First-principles data

Compound	Space group	Case	Method	Remark	Result
SrYAg2	P4/mmm	on the lattice of SrCaAg2	DFT-HSE06	-	mean Fermi velocity ⟨vF⟩ 5.308 10⁵ m/s
YAu2In	Fm-3m	on the lattice of ZrAu2In	PBEsol+SOC	doubtful	mean Fermi velocity ⟨vF⟩ 8.267 10⁵ m/s
tetragonal InSn2Au	I4/mmm, #139	in the AuAg2In lattice	r²SCAN+D3(BJ)-ATM	doubtful	mean Fermi velocity ⟨vF⟩ 14.89 10⁵ m/s
rhombohedral NbHfC2	R-3m, #166	+3% biaxial strain parallel to (11-20)	LDA+SOC	-	mean Fermi velocity ⟨vF⟩ 5.880 10⁵ m/s
tetragonal AlCaLa2	P4mm, #99	-	DFT-HSE06	-	mean Fermi velocity ⟨vF⟩ 2.636 10⁵ m/s; VRH shear modulus G 20.97 GPa; VRH-averaged elastic modulus E 50.89 GPa; c11 57.89 GPa; c12 9.37 GPa; c13 21.20 GPa
monoclinic MoGeO2	C2/m, #12	-1% biaxial strain parallel to (010)	DFT-PBEsol	-	mean Fermi velocity ⟨vF⟩ 6.207 10⁵ m/s; average in-plane stress (tensile positive) -2.944 GPa
tetragonal Pb2ZnZr	P4/mmm, #123	under 1.5 GPa pressure	DFT-r2SCAN	doubtful	mean Fermi velocity ⟨vF⟩ 6.326 10⁵ m/s
hexagonal LaBa	P-6m2, #187	-	HSEsol	doubtful	mean Fermi velocity ⟨vF⟩ 2.473 10⁵ m/s
TiZn2Sb	P4/mmm	-	MS-B86bl	doubtful	mean Fermi velocity ⟨vF⟩ 4.728 10⁵ m/s
cubic ordered Ta0.5Nb0.5W	F-43m, #216	-	LAK	doubtful	mean Fermi velocity ⟨vF⟩ 6.177 10⁵ m/s
tetragonal TiSi	P4/mmm, #123	in the TiAl lattice	DFT-PBEsol	-	mean Fermi velocity ⟨vF⟩ 4.415 10⁵ m/s
cubic InZn2Sr	F-43m, #216	in the SrMg2In lattice	rSCAN	doubtful	mean Fermi velocity ⟨vF⟩ 8.437 10⁵ m/s
tetragonal PtSrBa	I4mm, #107	in the BaSrCu lattice	DFT-HSE06	doubtful	mean Fermi velocity ⟨vF⟩ 3.238 10⁵ m/s
L12 Pt3Ag	Pm-3m	+1% uniaxial strain along [110]	LAK	-	mean Fermi velocity ⟨vF⟩ 4.057 10⁵ m/s; strain energy 0.611 meV/atom; σ (uniaxial, tension positive) 1.141 GPa
tetragonal BiPb2Sr	P4/mmm, #123	+1.6% biaxial strain parallel to (110)	vdW-DF-C09	-	mean Fermi velocity ⟨vF⟩ 6.398 10⁵ m/s; strain energy 4.201 meV/atom; average in-plane stress (tensile positive) 1.311 GPa
tetragonal AgNi2V	P4/mmm, #123	-	DFT (LDA)	doubtful	mean Fermi velocity ⟨vF⟩ 2.910 10⁵ m/s
tetragonal CuAu2Mo	P4mm, #99	-	MS-PBEl	doubtful	mean Fermi velocity ⟨vF⟩ 4.036 10⁵ m/s
cubic ordered Ti0.5Zr0.5Zn	Fm-3m, #225	in the HfZrZn2 lattice	vdW-DF-cx	doubtful	mean Fermi velocity ⟨vF⟩ 2.546 10⁵ m/s
alpha-Ta2C	-	-	vdW-DF-C09	doubtful	mean Fermi velocity ⟨vF⟩ 4.083 10⁵ m/s
hexagonal La3Ca	P-6m2, #187	in the CaY3 lattice	AM05	doubtful	mean Fermi velocity ⟨vF⟩ 2.006 10⁵ m/s
tetragonal ZrAl	P4/nmm, #129	in the MgZr lattice	DFT-PBEsol	doubtful: this method may have relaxed the cell to another structure than the given one	mean Fermi velocity ⟨vF⟩ 2.571 10⁵ m/s; ab-plane ρ × λ 9.622 10⁻¹⁶ Ω m²
tetragonal SnMgAg	I4mm, #107	in the AgInSn lattice	DFT (LDA)	doubtful	mean Fermi velocity ⟨vF⟩ 10.04 10⁵ m/s
FePdPt2	P4/mmm	+0.75% uniaxial strain along [110]	LAK	doubtful	mean Fermi velocity ⟨vF⟩ 4.399 10⁵ m/s; degree of spin polarisation around EF -54.28 %
monoclinic AlSbAs2	Cm, #8	-	HISS	doubtful	mean Fermi velocity ⟨vF⟩ 12.05 10⁵ m/s